Computed values

gas-phase dissociation AlCl2(NHtBu) → AlCl(NHtBu) + Cl / B2GP-PLYP-D3(BJ)//ωB97X-D3(BJ) (remark: not checked against measurements) / bond dissociation energy at 0 K 5.01 eV
the gas-phase dissociation WOBr3 → WOBr2 + Br / B2GP-PLYP-D3(BJ)//ωB97X-D3(BJ) (remark: not checked against measurements; a ground state's spin is unsure) / bond dissociation energy at 0 K 3.37 eV
splitting of a free NbOBr molecule into neutral NbBr and O fragments / B2GP-PLYP-D3(BJ)//ωB97X-D3(BJ) (remark: not checked against measurements) / bond dissociation energy at 0 K 7.72 eV
gas-phase dissociation MeCp → C5H4 (SMILES [C]1C=CC=C1) + CH3, parent molecule: methylcyclopentadienyl radical / B2GP-PLYP-D3(BJ)//ωB97X-D3(BJ) (remark: not checked against measurements) / bond dissociation energy at 0 K 4.46 eV
splitting of a free SnH(SiH$_{3}$) molecule into neutral Sn(SiH$_{3}$) and H fragments / PBE0-D3(BJ)//ωB97X-D3(BJ) (remark: not checked against measurements) / bond dissociation energy at 0 K 2.46 eV
splitting of a free IrOF$_{4}$ molecule into neutral IrF$_{4}$ and O fragments / ωB97M-V//ωB97X-D3(BJ) (remark: not checked against measurements) / bond dissociation energy at 0 K 2.44 eV
gas-phase dissociation SiMe3(OAc) → SiMe2(OAc) + CH3 / r2SCAN-D4//ωB97X-D3(BJ) (remark: not checked against measurements) / bond dissociation energy at 0 K 3.62 eV
splitting of a free ZrO$_{2}$ molecule into neutral ZrO and O fragments / B2GP-PLYP-D3(BJ)//ωB97X-D3(BJ) (remark: not checked against measurements; a ground state's spin is unsure) / bond dissociation energy at 0 K 6.52 eV
the gas-phase dissociation InMe(OH2) → InMe + H2O / CCSD(T)//ωB97X-D3(BJ) (remark: not checked against measurements) / bond dissociation energy at 0 K 0.22 eV
gas-phase dissociation PdCp(allyl) → PdCp + allyl / r2SCAN-D4//ωB97X-D3(BJ) (remark: not checked against measurements; a structure keeps a stray imaginary mode) / bond dissociation energy at 0 K 3.10 eV
the gas-phase dissociation SnFCl → SnCl + F / r2SCAN-D4//ωB97X-D3(BJ) (remark: not checked against measurements) / bond dissociation energy at 0 K 5.12 eV
gas-phase dissociation SnHMe3 → SnMe3 + H / B2GP-PLYP-D3(BJ)//ωB97X-D3(BJ) (remark: not checked against measurements) / bond dissociation energy at 0 K 3.16 eV
the gas-phase dissociation BH(CO) → B(CO) + H / PBE0-D3(BJ)//ωB97X-D3(BJ) (remark: not checked against measurements) / bond dissociation energy at 0 K 4.32 eV
gas-phase dissociation HfEtCl2 → HfEtCl + Cl / CCSD(T)//ωB97X-D3(BJ) (remark: not checked against measurements; the spin-orbit correction may lower a closed shell slightly too much) / bond dissociation energy at 0 K 5.05 eV
gas-phase dissociation c-C4H3F5 → C4H2F5 (SMILES FC1[CH]C(F)(F)C1(F)F) + H, parent molecule: 1,1,2,2,3-pentafluorocyclobutane / PBE0-D3(BJ)//ωB97X-D3(BJ) (remark: not checked against measurements) / bond dissociation energy at 0 K 4.23 eV
bond scission in a free Sn(SiH$_{3}$) molecule yielding Sn and SiH$_{3}$ / B2GP-PLYP-D3(BJ)//ωB97X-D3(BJ) (remark: not checked against measurements; an atom's spin-orbit lowering may be too small) / bond dissociation energy at 0 K 2.17 eV
the gas-phase dissociation GaFI2 → GaI2 + F / ωB97M-V//ωB97X-D3(BJ) (remark: not checked against measurements) / bond dissociation energy at 0 K 5.02 eV
loss of CO from W(CO)(NO) to give W(NO) in the gas phase / PBE0-D3(BJ)//ωB97X-D3(BJ) (remark: not checked against measurements; a ground state's spin is unsure) / bond dissociation energy at 0 K 1.76 eV
gas-phase dissociation SiMe3(OMe) → SiMe3 + OCH3 / B2GP-PLYP-D3(BJ)//ωB97X-D3(BJ) (remark: not checked against measurements) / bond dissociation energy at 0 K 5.03 eV
the gas-phase dissociation BCl(NMe2) → B(NMe2) + Cl / ωB97M-V//ωB97X-D3(BJ) (remark: not checked against measurements) / bond dissociation energy at 0 K 3.64 eV
splitting of BN(g) into atomic nitrogen and atomic boron, parent molecule: boron mononitride / r2SCAN-D4//ωB97X-D3(BJ) (remark: not checked against measurements) / bond dissociation energy at 0 K 4.79 eV
the gas-phase dissociation CrF2 → CrF + F / B2GP-PLYP-D3(BJ)//ωB97X-D3(BJ) (remark: not checked against measurements) / bond dissociation energy at 0 K 5.19 eV
gas-phase dissociation BH(NMe3) → B(NMe3) + H / r2SCAN-D4//ωB97X-D3(BJ) (remark: not checked against measurements; a ground state's spin is unsure) / bond dissociation energy at 0 K 3.45 eV
splitting of a free Co(O)H molecule into neutral CoH and O fragments / CCSD(T)//ωB97X-D3(BJ) (remark: not checked against measurements; some of this molecule's thresholds have a large triples correction; spin-contaminated) / bond dissociation energy at 0 K 4.28 eV